First-principles data

crystal  space group  method  result
ScBrCl₂  P1  PET-OMAD-S+D3(BJ) (machine-learned potential)  volume per atom 25.4 Å³ per atom
Sr₃Fe₂O₅  Immm  vdW-DF-C09  total magnetic moment per atom 0.62 μB/atom